PbCaRu2O6 (I-42m), -2% uniaxial strain along [100] by DFT-PBE => volume 12.1 Å³ per atom
rhombohedral ordered Zr0.5Hf0.5C (No. 166) by r2SCAN+SOC => volume 12.8 Å³ per atom
InGaScAlO6 (Cm), -1.5% uniaxial strain along [010] by DFT-PBEsol => volume 11.2 Å³ per atom
cubic CuNi4FeS8 (No. 216), ε_[111] = +2%, uniaxial by DFT-PBEsol => volume 14.6 Å³ per atom